Computed values

Calculations on hexagonal Al2Pt4ScY (space group P-6m2) with PET-OMat-S (machine-learned potential) yield a heat of formation of -1.2 eV atom⁻¹.
Calculations on monoclinic ordered Mg0.75Zn0.25Se0.75Te0.25 (space group Cm) with r2SCAN yield a heat of formation of -1.2 eV atom⁻¹.
Calculations on ScGaAl2N4 (space group P3m1) with PET-OMat-S (machine-learned potential) yield a heat of formation of -1.2 eV atom⁻¹.
With PET-OMat-S+D3(BJ) (machine-learned potential), we obtain for tetragonal GaAsSe4 (space group P-42c) a heat of formation of -0.2 eV atom⁻¹.
With AM05, we obtain for monoclinic bismuth tetratitanate (Bi2Ti4O11) (space group C2/m) (remark: doubtful: it includes the strain energy of another functional's geometry) a heat of formation of -2.6 eV atom⁻¹.
Calculations on Zr2CoNi (space group P21/m) with PBEsol yield a heat of formation of -0.4 eV atom⁻¹.
With MACE-MPA-0 (machine-learned potential), we obtain for cubic PdFe4V (space group F-43m) a heat of formation of -0.1 eV atom⁻¹.
Calculations on tetragonal Al4NAs2Sb (space group I-4) with r2SCAN yield a heat of formation of -0.6 eV atom⁻¹.